Q: What does PBEsol give for AlAs (space group F-43m, cubic) (in uniaxial strain normal to (100), lateral lattice held) (remark: not checked against measurements)?
A: The theoretical strength in uniaxial strain, taken at the first true-stress peak is 22.1 GPa and the engineering tensile strain at peak stress is 36 %.

Q: What does RPBE give for CdTe (space group F-43m, cubic) (in uniaxial strain normal to (100), lateral lattice held) (remark: not checked against measurements; in r2SCAN an instability sets in before the peak)?
A: The theoretical strength in uniaxial strain, taken at the first true-stress peak is 8.76 GPa and the engineering tensile strain at peak stress is 45 %.

Task: estimate the r²SCAN result for SiC (space group F-43m, cubic) (in uniaxial strain normal to (100), lateral lattice held) (remark: not checked against measurements; in r2SCAN an instability sets in before the peak).
Answer: theoretical strength in uniaxial strain, taken at the first true-stress peak 95.6 GPa, engineering tensile strain at peak stress 36 % and ideal strength divided by the uniaxial-strain modulus 0.231

Task: estimate the HSE06 on r2SCAN geometries result for ZnO (space group P63mc, hexagonal) (wurtzite structure, in uniaxial strain normal to (0001), lateral lattice held) (remark: not checked against measurements).
Answer: estimated ideal uniaxial strength with fixed lateral dimensions (stress at the r2SCAN peak strain) 22.3 GPa

Q: What does HSE06 on r2SCAN geometries give for Ga2O3 (space group C2/m) (β-gallia-type structure, axes b < c < a, β = 104°, in uniaxial strain normal to (010), lateral lattice held) (remark: not checked against measurements; in r2SCAN an instability sets in before the peak)?
A: The estimated ideal uniaxial strength with fixed lateral dimensions (stress at the r2SCAN peak strain) is 33.7 GPa.